Calculations on a 2D form of tin monoxide (ε_biax = +1.6% in plane) with HSE06@PBE yield an ionization energy of 6.05 eV.
Calculations on a 2D form of ScSbSe2Te (ε_biax = +2% in plane) with PBE (remark: doubtful) yield an ionization energy of 4.83 eV.
With PBE0, we obtain for a 2D form of gallium(II) sulfide (ε_biax = +3.6% in plane) an ionization energy of 7.00 eV.
With MS2, we obtain for a sheet of WMoTe4 an ionization energy of 4.93 eV.